{"compound": "adsorbate-free Si(001)-(2×1)", "system": "reaction AsH3(g) → AsH2* + H* (dissociative adsorption) at neighbouring atoms of two dimers in one row (bare Si and bare Si), 2.36 nm² cell", "method": "r2SCAN+rVV10", "TS distance between the As and Si atoms that become bonded [Å]": 2.38, "TS distance between the H and Si atoms that become bonded [Å]": 1.98, "TS bond length of the As–H bond that is cleaved [Å]": 1.71, "lower bound on the TS imaginary frequency [cm⁻¹]": 707}